IrMg2Si (R3m) by optB86b-vdW -> mass per unit volume 6.56 g/cm³, energy above the lowest-energy combination of other phases 105 meV atom⁻¹, electronic density of states at the Fermi level N(E_F) 0.25 per eV per atom
As4SiTe7 (P-3m1) by r2SCAN+rVV10 -> mass per unit volume 6.15 g/cm³, energy above the lowest-energy combination of other phases 71 meV atom⁻¹, E_coh per atom 2.82 eV/atom
silver(I) chloride (Cmcm) by rev-vdW-DF2 -> mass per unit volume 4.69 g/cm³, energy above the lowest-energy combination of other phases 122 meV atom⁻¹; vs lab value: AgCl (rock salt, Fm-3m): density = 5.59 g/cm³
Al2CdN4Sn (Pc) by r2SCAN+rVV10 -> mass per unit volume 5.61 g/cm³, energy above the lowest-energy combination of other phases 56 meV atom⁻¹, E_coh per atom 4.73 eV/atom
Cu2Ga9Ir4 (Cm), nonmagnetic calculation by r2SCAN meta-GGA -> mass per unit volume 10.81 g/cm³, E_coh per atom 4.49 eV/atom, electronic density of states at the Fermi level N(E_F) 0.305 per eV per atom
cadmium(II) telluride by r2SCAN meta-GGA -> mass per unit volume 5.65 g/cm³, energy above the lowest-energy combination of other phases -333 meV atom⁻¹, E_coh per atom 2.24 eV/atom; vs lab value: density = 6 g/cm³ (300 K), cohesive energy = 2.2 eV per atom
ClLa2MgO5Y (Pcca) by r2SCAN+rVV10 -> mass per unit volume 5.50 g/cm³, energy above the lowest-energy combination of other phases 123 meV atom⁻¹, E_coh per atom 6.49 eV/atom
ordered In0.25Ga0.5Al0.25Sb0.125As0.875 (Pm) by r2SCAN+rVV10 -> mass per unit volume 5.10 g/cm³, energy above the lowest-energy combination of other phases 36 meV atom⁻¹, E_coh per atom 3.48 eV/atom
Ho2ScNi2 (R-3) by r2SCAN meta-GGA -> mass per unit volume 8.01 g/cm³, energy above the lowest-energy combination of other phases 14 meV atom⁻¹, electronic density of states at the Fermi level N(E_F) 0.91 per eV per atom
N3ScTi5 (C2/m) by GGA-PBEsol -> mass per unit volume 4.70 g/cm³, energy above the lowest-energy combination of other phases 42 meV atom⁻¹, electronic density of states at the Fermi level N(E_F) 0.42 per eV per atom
H4K4O3 (R3m) by r2SCAN meta-GGA -> mass per unit volume 1.95 g/cm³, energy above the lowest-energy combination of other phases 33 meV atom⁻¹, E_coh per atom 3.13 eV/atom
Hf2MgN3 (P-3m1) by r2SCAN meta-GGA -> mass per unit volume 10.36 g/cm³, energy above the lowest-energy combination of other phases 38 meV atom⁻¹, E_coh per atom 6.54 eV/atom, electronic density of states at the Fermi level N(E_F) 0.16 per eV per atom
Be3F4N4O4W (Pna21) by r2SCAN meta-GGA -> mass per unit volume 3.21 g/cm³, energy above the lowest-energy combination of other phases 36 meV atom⁻¹, E_coh per atom 5.57 eV/atom
TlGeCl3 (P212121) by r2SCAN+rVV10 -> mass per unit volume 4.50 g/cm³, energy above the lowest-energy combination of other phases 12 meV atom⁻¹, E_coh per atom 3.16 eV/atom
F6SnSr (R-3) by r2SCAN meta-GGA -> mass per unit volume 5.05 g/cm³, energy above the lowest-energy combination of other phases 15 meV atom⁻¹
Ge3Ta4W (I4/mcm) by r2SCAN meta-GGA -> mass per unit volume 14.47 g/cm³, energy above the lowest-energy combination of other phases 20 meV atom⁻¹, E_coh per atom 6.74 eV/atom, electronic density of states at the Fermi level N(E_F) 0.48 per eV per atom